DFT results

r2SCAN predicts that the (100) face of lautite (CuAsS) (CuS-terminated, with As beneath) has a specific surface energy of 0.46 J m⁻².